Co2Rh (C2/m), (201) surface by r2SCAN -> work function 4.7 eV
HfFeSi2 (Pbam), (010) surface by r2SCAN -> work function 4.1 eV